When Ta$_2$Ge in I4/mmm is calculated with DFT-PBEsol, the c$_{13}$ is 123.4 GPa, the c$_{33}$ is 395.4 GPa, the c$_{44}$ is 84.89 GPa, the ν (Hill average) is 0.291, the aggregate compressional wave velocity V$_P$ is 4.770 km s⁻¹ and the transverse sound velocity v$_t$ of the polycrystalline aggregate is 2.589 km s⁻¹.